Calculated properties

| Compound | Case | Theory | Average distance between the defect S atom and 2 neighboring C atoms [Å] |
|---|---|---|---|
| 4H-SiC | substitutional S on the Si site, 4H polytype, charge -2, C1 symmetry | HSE06 at r2SCAN's lattice | 1.832 |